With PET-OMat-S (machine-learned potential), we obtain for wurtzite MgTe (P63mc) (+3% shear strain between [11-20] and [0001]) a mean κ_lat (T = 300 K) of 11.19 W/(m·K), a κ_L (⊥ c, 300 K) of 10.75 W/(m·K), a c-axis lattice thermal conductivity at room temperature of 12.08 W/(m·K) and an average lattice thermal conductivity of the isotopically pure crystal at room temperature of 11.63 W/(m·K).
Calculations on Mo2Ag2Cu (I4mm) (+1.6% uniaxial strain along [001]) with EAM (force field) (remark: doubtful: it relaxed to a cell whose proportions differ from the given one's by over 8%; without LO-TO splitting) yield a highest phonon wavenumber at q = 0 (without LO–TO splitting) of 201 1/cm.